[r2SCAN meta-GGA] Co4Be17Al3 (I-42m): density = 3.80 g/cm³, energy above competing phases = 5 meV/atom, cohesive energy = 4.21 eV/atom, states at Fermi level = 0.17 per eV per atom
[strained cells' stresses (r2SCAN+rVV10)] Mo3Sb5Te2 (I4/mmm), temperature: 600, bands: hse06, carriers: holes, doping: 19: longitudinal modulus, as AMSET was given it = 236 GPa
[HSE06+D3] RaCd2Sb2 (Pnma): volume = 31 Å³ per atom
[r2SCAN meta-GGA] Ca3Ta4Nb2O12 (Pmm2) (remark: with spin-orbit coupling): energy above competing phases = 31 meV/atom